InGa2As3 (P3m1), neutral Ga-on-As antisite (site 3 of 6), 36-atom cell / r²SCAN (remark: doubtful: the moment doesn't fit the electron count, so bands are partly filled on this k-mesh) / net spin moment of the cell: 1.556 μB / largest spin moment on one atom: 0.199 μB